DFT results

formula  symmetry  system  method  remark  isotropic component of the ¹⁷⁷Hf hyperfine tensor [MHz]  axial part (A∥ − A_iso)/2 of the ¹⁷⁷Hf hyperfine tensor [MHz]
monoclinic HfO2  P21/c  Sc on Hf's site next to interstitial Li, charge +1, spin 1/2, about C1 symmetry, nucleus: Hf with 7 O at 2.04 to 2.21 Å, 2.21 Å from the atom with the most spin  r2SCAN on HSE06 geometries  the isotropic part lacks core polarization  -13.0  -0.37
ordered Hf0.5Zr0.5O2  Pc, #7  defect pair of La at the Zr position and Sr at the Hf position, polar orthorhombic phase, Hf and Zr in alternate (001) planes, charge 0, spin 1/2, about C1 symmetry, nucleus: Hf with 7 O at 2.06 to 2.23 Å, 3.19 Å from the atom with the most spin  r2SCAN on HSE06 geometries  the defect's images may have set the spin's place; the isotropic part lacks core polarization  -10.0  -0.38